First-principles data

Crystal & Space group & Case & Functional & Remark & Result \\
\hline
Fe-Ni compound FeNi$_2$ & Fd$\bar{3}$m & - & PBE & - & density of electronic states g(E) within roughly 0.2 eV on either side of the Fermi level 1.276 states/eV per atom; spin polarization around the Fermi energy -73.24 %; maximum local spin moment 3.030 μ_B; energy per atom referenced to the Cmmm structure 176.1 meV per atom \\
Pt$_3$TeSe$_5$ & P3m1 & +4.5% (0001) biaxial strain & PBE+D3(BJ) & doubtful: the average over energy may be far from the value at the Fermi level itself, and can even change the other way & density of electronic states g(E) within roughly 0.2 eV on either side of the Fermi level 0.298 states/eV per atom \\
Ti-V-Mn-Fe compound TiVMnFe & P4mm & - & PBEsol & doubtful: the average over energy may be far from the value at the Fermi level itself, and can even change the other way & density of electronic states g(E) within roughly 0.2 eV on either side of the Fermi level 0.292 states/eV per atom \\
ruthenium cobalt silicide (RuCoSi$_2$) & P4/mmm & biaxially strained by +3% in the (001) plane, cell otherwise fixed & PBEsol & - & density of electronic states g(E) within roughly 0.2 eV on either side of the Fermi level 0.488 states/eV per atom; total energy per atom referenced to zero strain 35.25 meV per atom; average in-plane stress (tensile positive) 15.43 GPa \\
ZrRh3B2 & P6/mmm & - & PBE & - & density of electronic states g(E) within roughly 0.2 eV on either side of the Fermi level 0.399 states/eV per atom \\
Ge$_3$Si$_2$C$_3$ & Pm & +0.8% (100) biaxial strain & GFN1-xTB (tight binding) & - & density of electronic states g(E) within roughly 0.2 eV on either side of the Fermi level 0.046 states/eV per atom; total energy per atom referenced to zero strain 1.117 meV per atom; average in-plane stress (tensile positive) 1.541 GPa \\
Sc-Ta-Mo compound ScTaMo$_4$ & F$\bar{4}$3m & - & rSCAN & - & density of electronic states g(E) within roughly 0.2 eV on either side of the Fermi level 0.467 states/eV per atom \\
Pd-Au-Sn compound PdAu$_3$Sn & P3m1 & biaxially strained by -2.25% in the (0001) plane, cell otherwise fixed & PBE & - & density of electronic states g(E) within roughly 0.2 eV on either side of the Fermi level 0.427 states/eV per atom; total energy per atom referenced to zero strain 16.84 meV per atom; average in-plane stress (tensile positive) -6.116 GPa \\
Mn6PtNiN2 & P4/mmm & (001) biaxial strain, ε = +2.4% & PBE & - & density of electronic states g(E) within roughly 0.2 eV on either side of the Fermi level 1.217 states/eV per atom \\
PtAuSnGe7 & P1 & - & PBEsol & doubtful & density of electronic states g(E) within roughly 0.2 eV on either side of the Fermi level 0.335 states/eV per atom \\
hcp Ru & P63/mmc & +0.5% biaxial strain in the (0001) plane & PBE & - & density of electronic states g(E) within roughly 0.2 eV on either side of the Fermi level 0.776 states/eV per atom; mean Fermi speed 6.979 10⁵ m/s \\
fluorite-type CoSi$_2$ & Fm$\bar{3}$m & +2% (001) biaxial strain & r2SCAN & - & density of electronic states g(E) within roughly 0.2 eV on either side of the Fermi level 0.320 states/eV per atom; mean Fermi speed 7.892 10⁵ m/s \\